Calculated properties

With M08-SO, we obtain for orthorhombic Cu2CdSiSe4 [Pmn21] (uniaxial ε_[010] = +3%, ε⊥ = 0) a computed smallest direct gap of 3.636 eV.